1. amorphous In-Ga-Zn oxide (In:Ga:Zn = 3:1:1), In atom (bonded to 6 O; 3.24 Å from the defect) at an O vacancy holding one H (charge -1; as H on metal; the missing O was bonded to 2 In and 2 Zn; nearest metals Zn at 1.7 Å, In at 1.9 Å, Zn at 2.2 Å, In at 2.4 Å and Zn at 3.3 Å): LAK on r²SCAN geometries (remark: such values missed their lab check, which had only other elements; a learned potential made the glass; it may ionize in a larger cell; metals trap two of the electrons, and in HSE06 such forms are almost never as stable as charge +1; the sign means little, as η is near 1) quadrupole coupling C_Q of ¹¹⁵In -186 MHz